alpha-Al$_2$O$_3$ (R$\bar{3}$c), F-C pair (F$_\text{O}$–C$_\text{Al}$), charge +3, spin 1/2, about C1 symmetry, nucleus: O with 3 Al at 1.80 to 1.85 Å, 2.65 Å from the atom with the most spin by HSE06 => ¹⁷O principal hyperfine coupling constant (smallest in magnitude) -1.14 MHz, oxygen-17 hyperfine interaction tensor eigenvalue with the middle absolute value -1.24 MHz, largest-magnitude principal value of the ¹⁷O hyperfine tensor -16.5 MHz, core contribution to the ¹⁷O Fermi contact term 3.94 MHz
monoclinic HfO2 (P21/c), Lu on Hf's site next to interstitial Cu, charge -1, spin 1/2, about C1 symmetry, nucleus: O with 4 Hf at 2.08 to 2.30 Å and 1 Cu at 2.22 Å, 2.22 Å from the atom with the most spin by HSE06 (remark: this charge is never the stable one) => ¹⁷O principal hyperfine coupling constant (smallest in magnitude) -40.1 MHz, oxygen-17 hyperfine interaction tensor eigenvalue with the middle absolute value -40.3 MHz, largest-magnitude principal value of the ¹⁷O hyperfine tensor -70.2 MHz, core contribution to the ¹⁷O Fermi contact term 7.40 MHz
ordered Hf$_{0.5}$Zr$_{0.5}$O$_2$ (Pc), substitutional Mn on the Hf site, polar orthorhombic phase, Hf and Zr in alternate (001) planes, charge -2, spin 5/2, about C1 symmetry, nucleus: O with 1 Zr at 2.04 Å, 1 Hf at 2.06 Å and 1 Mn at 2.09 Å, 2.09 Å from the atom with the most spin by HSE06 => ¹⁷O principal hyperfine coupling constant (smallest in magnitude) -5.35 MHz, oxygen-17 hyperfine interaction tensor eigenvalue with the middle absolute value -5.63 MHz, largest-magnitude principal value of the ¹⁷O hyperfine tensor -8.14 MHz, core contribution to the ¹⁷O Fermi contact term 0.54 MHz
β-Ga$_2$O$_3$ (C2/m), interstitial C, charge +1, spin 1/2, about C1 symmetry, nucleus: O with 1 C at 1.34 Å and 2 Ga at 1.93 to 2.05 Å, 1.34 Å from the atom with the most spin by HSE06 (remark: this charge is never the stable one) => ¹⁷O principal hyperfine coupling constant (smallest in magnitude) 7.91 MHz, oxygen-17 hyperfine interaction tensor eigenvalue with the middle absolute value 9.59 MHz, largest-magnitude principal value of the ¹⁷O hyperfine tensor -34.1 MHz, core contribution to the ¹⁷O Fermi contact term 9.29 MHz
bixbyite Y$_2$O$_3$, Hf-Ge pair (Hf$_\text{Y}$–Ge$_\text{Y}$), charge -1, spin 1/2, on the Y site with 6 O at a mean 2.28 Å and the Y site with 6 O at a mean 2.28 Å, about C1 symmetry, nucleus: O with 3 Y at 2.14 to 2.21 Å, 3.39 Å from the atom with the most spin by HSE06 => ¹⁷O principal hyperfine coupling constant (smallest in magnitude) -9.87 MHz, oxygen-17 hyperfine interaction tensor eigenvalue with the middle absolute value -9.92 MHz, largest-magnitude principal value of the ¹⁷O hyperfine tensor -15.9 MHz, core contribution to the ¹⁷O Fermi contact term 1.39 MHz
monoclinic ZrO2 (P21/c), Mg on Zr's site next to interstitial H, charge 0, spin 1/2, about C1 symmetry, nucleus: O with 2 Zr at 2.08 to 2.12 Å and 1 O at 2.35 Å, with the most spin by HSE06 (remark: this charge is never the stable one) => ¹⁷O principal hyperfine coupling constant (smallest in magnitude) 65.2 MHz, oxygen-17 hyperfine interaction tensor eigenvalue with the middle absolute value 67.0 MHz, largest-magnitude principal value of the ¹⁷O hyperfine tensor -265 MHz, core contribution to the ¹⁷O Fermi contact term 95.1 MHz